Computed values

Calculations on La4Se7S in P1, #1 with an optimally tuned hybrid (PBE-based, with a spin-orbit correction) yield an excess of the minimum direct energy gap over E_g as predicted by the optimally tuned hybrid of 0.76 eV.
With an optimally tuned hybrid (PBE-based, with a spin-orbit correction), we obtain for Mg2HgZnSe4 in I-42m an excess of the minimum direct energy gap over E_g as predicted by the optimally tuned hybrid of 0.00 eV.
Calculations on Bi2Mg4O9 in P-3c1, #165 with an optimally tuned hybrid (PBE-based, with a spin-orbit correction) yield an excess of the minimum direct energy gap over E_g as predicted by the optimally tuned hybrid of 0.00 eV.
With an optimally tuned hybrid (PBE-based, with a spin-orbit correction), we obtain for NaCdCl3 in Pnma, #62 an excess of the minimum direct energy gap over E_g as predicted by the optimally tuned hybrid of 0.00 eV.
With an optimally tuned hybrid (PBE-based, with a spin-orbit correction), we obtain for GaSiTe in R-3m, #166 an excess of the minimum direct energy gap over E_g as predicted by the optimally tuned hybrid of 0.47 eV.
Calculations on fergusonite YNbO4 in C2/c, #15 with an optimally tuned hybrid (PBE-based, with a spin-orbit correction) yield an excess of the minimum direct energy gap over E_g as predicted by the optimally tuned hybrid of 0.13 eV.
Calculations on Tl2Re3S6 in C2/c, #15 with an optimally tuned hybrid (PBE-based, with a spin-orbit correction) yield an excess of the minimum direct energy gap over E_g as predicted by the optimally tuned hybrid of 0.14 eV.
Calculations on HfZrO4 in P-4m2, #115 with an optimally tuned hybrid (PBE-based, with a spin-orbit correction) yield an excess of the minimum direct energy gap over E_g as predicted by the optimally tuned hybrid of 0.08 eV.
Calculations on CdAlSbTe in R3m, #160 with an optimally tuned hybrid (PBE-based, with a spin-orbit correction) yield an excess of the minimum direct energy gap over E_g as predicted by the optimally tuned hybrid of 0.00 eV.
Calculations on Hf3ZrO8 in P1, #1 with an optimally tuned hybrid (PBE-based, with a spin-orbit correction) yield an excess of the minimum direct energy gap over E_g as predicted by the optimally tuned hybrid of 0.29 eV.
With an optimally tuned hybrid (PBE-based, with a spin-orbit correction), we obtain for LiInO2 in I41/amd, #141 an excess of the minimum direct energy gap over E_g as predicted by the optimally tuned hybrid of 0.79 eV.
With an optimally tuned hybrid (PBE-based, with a spin-orbit correction), we obtain for ZnIn2SnO6 in R3, #146 an excess of the minimum direct energy gap over E_g as predicted by the optimally tuned hybrid of 0.03 eV.